Ge (germanium), substitutional Au atom, net spin 1 μB at charge 0 and 0 μB at charge -1 by HISS (remark: the spin is unsure; such values missed their lab check) => luminescence band width at 0 K for capture of an electron by the defect with charge 0 0.09 eV, full width at half maximum of the emission band at 0 K for hole capture at charge -1 0.04 eV
alpha-alumina [#167], Al-site P, net spin 1 μB at charge -1 and 0 μB at charge -2 by DD-r2SCAN (remark: such values missed their lab check) => luminescence band width at 0 K for capture of an electron by the defect with charge -1 0.63 eV, full width at half maximum of the emission band at 0 K for hole capture at charge -2 0.61 eV
monoclinic hafnium oxide [#14], O-site Te, on the O site with 3 Hf neighbours at a mean 2.08 Å, net spin 0 μB at charge 0 and 1 μB at charge -1 by HISS (remark: the host also self-traps holes; such values missed their lab check) => full width at half maximum of the emission band at 0 K for hole capture at charge -1 0.51 eV
zinc-blende GaAs [F-43m], P on Ga's site, net spin 1 μB at charge +1 and 0 μB at charge 0, in a metastable form at charge 0 by r²SCAN (remark: the same atoms are lower as another defect; such values missed their lab check) => full width at half maximum of the emission band at 0 K for hole capture at charge 0 0.11 eV
4H-SiC [P63mc], F on C's site next to a vacancy of Si, on the hexagonal site of C and the quasi-cubic site of Si, net spin 1 μB at charge 0 and 0 μB at charge -1 by r²SCAN (remark: such values missed their lab check) => luminescence band width at 0 K for capture of an electron by the defect with charge 0 0.39 eV, full width at half maximum of the emission band at 0 K for hole capture at charge -1 0.31 eV
zinc-blende Si0.5Ge0.5, complex of a Si vacancy and Si-site Ga, an ordered alloy, net spin 0 μB at charge -1 and 1 μB at charge -2 by HSE06 (remark: the same atoms are lower as another defect; the spin is unsure; the pair isn't bound at some charges; such values missed their lab check) => luminescence band width at 0 K for capture of an electron by the defect with charge -1 0.10 eV, full width at half maximum of the emission band at 0 K for hole capture at charge -2 0.08 eV
monoclinic zirconia, Zr-site Ru, net spin 1 μB at charge -3 and 0 μB at charge -4, in a metastable form at charge -4 by HISS (remark: one charge is never the lowest (negative U); it has rearranged away from the named sites; the host also self-traps holes; such values missed their lab check) => full width at half maximum of the emission band at 0 K for hole capture at charge -4 0.47 eV
alpha-quartz silica [#154], O-site As, net spin 1 μB at charge +2 and 0 μB at charge +1, in a metastable form at charge +1 by HISS (remark: it has rearranged away from the named sites; a lower state was found; such values missed their lab check) => luminescence band width at 0 K for capture of an electron by the defect with charge +2 0.61 eV, full width at half maximum of the emission band at 0 K for hole capture at charge +1 0.60 eV
InGaZnO4 (IGZO) [#10], Ga-site Au, with its cations ordered, net spin 0 μB at charge 0 and 1 μB at charge -1 by DD-r2SCAN (remark: such values missed their lab check) => full width at half maximum of the emission band at 0 K for hole capture at charge -1 0.43 eV
beta-silicon nitride, N-site Ge, on the N site with 3 Si neighbours at a mean 1.74 Å, net spin 1 μB at charge -2 and 0 μB at charge -3 by r²SCAN (remark: it has rearranged away from the named sites; one charge is never the lowest (negative U); such values missed their lab check) => full width at half maximum of the emission band at 0 K for hole capture at charge -3 0.78 eV
GaP (gallium phosphide), Ga-site Tc, net spin 1 μB at charge +1 and 0 μB at charge 0 by DD-r2SCAN (remark: such values missed their lab check) => luminescence band width at 0 K for capture of an electron by the defect with charge +1 0.13 eV, full width at half maximum of the emission band at 0 K for hole capture at charge 0 0.12 eV
Si (silicon), Sb-vacancy complex, net spin 0 μB at charge +1 and 1 μB at charge 0 by DD-r2SCAN (remark: the spin is unsure; such values missed their lab check) => luminescence band width at 0 K for capture of an electron by the defect with charge +1 0.11 eV